alpha-Al₂O₃, point defect Te_O, net spin 0 μB at charge +4 and 1 μB at charge +3 / DD-r2SCAN (remark: it has rearranged away from the named sites; one charge is never the lowest (negative U); an unsure charge correction; such values missed their lab check) / emission width at 0 K (electron capture at charge +4): 0.67 eV / emission width at 0 K (hole capture at charge +3): 0.68 eV
4H-SiC, Cl_C–Hᵢ complex, on the quasi-cubic site of C, net spin 0 μB at charge +2 and 1 μB at charge +1 / DD-r2SCAN (remark: such values missed their lab check) / emission width at 0 K (electron capture at charge +2): 0.27 eV / emission width at 0 K (hole capture at charge +1): 0.48 eV
diamond cubic Si (space group Fd-3m), Au on Si's site next to N on Si's site, net spin 1 μB at charge +1 and 2 μB at charge 0 / HSE06 (remark: the spin is unsure; such values missed their lab check) / emission width at 0 K (electron capture at charge +1): 0.11 eV
wurtzite ZnO, point defect Sb_Zn, net spin 1 μB at charge +2 and 0 μB at charge +1 / HISS (remark: one charge is never the lowest (negative U); such values missed their lab check) / emission width at 0 K (electron capture at charge +2): 0.33 eV / emission width at 0 K (hole capture at charge +1): 0.42 eV
beta-Si₃N₄, Hf_Si–V_N complex, on the N site with 3 Si neighbours at a mean 1.74 Å, net spin 0 μB at charge -1 and 1 μB at charge -2, in a metastable form at charge -1 / r2SCAN (remark: such values missed their lab check) / emission width at 0 K (hole capture at charge -2): 0.50 eV
rutile GeO₂ (space group P4₂/mnm, #136), point defect Ru_Ge, net spin 2 μB at charge 0 and 1 μB at charge -1 / DD-r2SCAN (remark: such values missed their lab check) / emission width at 0 K (electron capture at charge 0): 0.60 eV / emission width at 0 K (hole capture at charge -1): 0.60 eV
cubic BAs, point defect Ge_B, net spin 0 μB at charge +1 and 1 μB at charge 0 / HISS (remark: such values missed their lab check) / emission width at 0 K (hole capture at charge 0): 0.07 eV
wurtzite AlN, Ti_Al–Hᵢ complex, net spin 1 μB at charge +1 and 0 μB at charge 0, in a metastable form at charge 0 / HISS (remark: one charge is never the lowest (negative U); a lower electronic state was found; such values missed their lab check) / emission width at 0 K (hole capture at charge 0): 0.59 eV
cubic diamond (C), point defect Pt_C, net spin 1 μB at charge +1 and 0 μB at charge 0 / r2SCAN (remark: the spin is unsure; a lower electronic state was found; such values missed their lab check) / emission width at 0 K (hole capture at charge 0): 0.21 eV
rutile SnO₂, point defect C_O, net spin 0 μB at charge 0 and 1 μB at charge -1 / HISS (remark: one charge is never the lowest (negative U); a lower electronic state was found; such values missed their lab check) / emission width at 0 K (hole capture at charge -1): 0.50 eV
β-Ga₂O₃, point defect Au_Ga, on the Ga site with 6 O neighbours at a mean 2.00 Å, net spin 1 μB at charge -1 and 0 μB at charge -2 / HSE06 (remark: it has rearranged away from the named sites; a lower electronic state was found; one vibration describes it poorly; the host also self-traps holes; such values missed their lab check) / emission width at 0 K (hole capture at charge -2): 0.39 eV
B1 MgO, point defect Hg_Mg, net spin 0 μB at charge 0 and 1 μB at charge -1 / HISS (remark: such values missed their lab check) / emission width at 0 K (hole capture at charge -1): 0.76 eV
baddeleyite-type HfO₂, Mg_Hf–Ti_Hf complex, net spin 0 μB at charge 0 and 1 μB at charge -1, in a metastable form at charge -1 / HSE06 (remark: one charge is never the lowest (negative U); such values missed their lab check) / emission width at 0 K (electron capture at charge 0): 0.60 eV
InGaZnO4 (space group P2/m), Hf on In's site next to a vacancy of Ga, with its cations ordered, on the In site with 6 O neighbours at a mean 2.19 Å, net spin 1 μB at charge -1 and 0 μB at charge -2 / HISS (remark: such values missed their lab check) / emission width at 0 K (hole capture at charge -2): 0.48 eV
wurtzite GaN (space group P63mc), Fe on Ga's site next to interstitial F, net spin 4 μB at charge 0 and 5 μB at charge -1 / HSE06 (remark: the same atoms are lower as another defect; such values missed their lab check) / emission width at 0 K (electron capture at charge 0): 0.51 eV
ordered Hf₀.₅Zr₀.₅O₂ (space group Pc, #7), point defect N_O, on the O site with 2 Hf + 2 Zr neighbours at a mean 2.19 Å, net spin 1 μB at charge 0 and 0 μB at charge -1, in a metastable form at charge 0 / r2SCAN (remark: one charge is never the lowest (negative U); such values missed their lab check) / emission width at 0 K (electron capture at charge 0): 0.52 eV
cubic Y2O3 (space group Ia-3), vanadium (V, which isn't a vacancy) on Y's site, on the Y site with 6 O neighbours at a mean 2.28 Å, net spin 2 μB at charge 0 and 3 μB at charge -1 / DD-r2SCAN (remark: the host also self-traps holes; such values missed their lab check) / emission width at 0 K (hole capture at charge -1): 0.64 eV
rhombohedral perovskite LaAlO₃, point defect Mn_Al, net spin 4 μB at charge 0 and 5 μB at charge -1 / HISS (remark: such values missed their lab check) / emission width at 0 K (hole capture at charge -1): 0.58 eV
zincblende GaAs (space group F4̄3m, #216), O_As–V_As complex, net spin 0 μB at charge 0 and 1 μB at charge -1 / DD-r2SCAN (remark: one charge is never the lowest (negative U); the same atoms are lower as another defect; such values missed their lab check) / emission width at 0 K (hole capture at charge -1): 0.16 eV
hexagonal La₂O₃, point defect Cr_La, net spin 3 μB at charge 0 and 4 μB at charge -1 / HISS (remark: one vibration describes it poorly; the host also self-traps holes; such values missed their lab check) / emission width at 0 K (hole capture at charge -1): 0.35 eV
monoclinic ZrO2 (space group P21/c), interstitial C, net spin 1 μB at charge +3 and 0 μB at charge +2, in a metastable form at charge +2 / r2SCAN (remark: one charge is never the lowest (negative U); such values missed their lab check) / emission width at 0 K (electron capture at charge +3): 0.58 eV
CuAu-I ordered InGaAs2 (space group P-4m2), Ag on Ga's site, net spin 0 μB at charge 0 and 1 μB at charge -1 / HSE06 (remark: the spin is unsure; such values missed their lab check) / emission width at 0 K (electron capture at charge 0): 0.07 eV
sphalerite ZnSe, point defect Ge_Zn, net spin 0 μB at charge +2 and 1 μB at charge +1 / DD-r2SCAN (remark: such values missed their lab check) / emission width at 0 K (electron capture at charge +2): 0.28 eV / emission width at 0 K (hole capture at charge +1): 0.25 eV
sinoite (Si₂N₂O), point defect Ni_Si, net spin 3 μB at charge -1 and 2 μB at charge -2 / DD-r2SCAN (remark: such values missed their lab check) / emission width at 0 K (electron capture at charge -1): 0.59 eV / emission width at 0 K (hole capture at charge -2): 0.59 eV